Task: estimate the r²SCAN result for TiCo₂Sn in #123 (biaxially strained by -1% in the (001) plane).
Answer: lattice constant a 3.067 Å, lattice constant c 5.987 Å, density 8.390 g/cm³, mean distance to the nearest neighbour 2.603 Å, shortest distance from Ti to its first shell of neighbours 2.569 Å and longest distance from Ti to its first shell of neighbours 2.569 Å
Experiment gives unstrained TiCo2Sn (AlCu2Mn type, Fm-3m) a density of 8.49 g/cm³ (X-ray density).

Task: estimate the PBEsol result for CaFeAuSi₂ in #119 (remark: not the ground state).
Answer: volume 16.7 Å³ per atom

Q: What does PBEsol give for Ta₈Nb₂Pd in #12 (uniaxially strained by +0.8% along [010])?
A: The volume is 17.3 Å³ per atom.

Task: estimate the r²SCAN result for ZnGa₂SSe₃ in #1.
Answer: volume 23.4 Å³ per atom